Computed values

When Lu2O2IBr [Pmm2] is calculated with r2SCAN, averaged at 300 K, the mean hole mass is 0.95 mₑ. When Li₆GeBr₈ [Fm3̄m] is calculated with r2SCAN+rVV10, averaged at 300 K, the mean hole mass is 1.73 mₑ. When Cs3Bi2Br9 [P-3m1] is calculated with r2SCAN+rVV10, averaged at 300 K, the mean hole mass is 1.26 mₑ.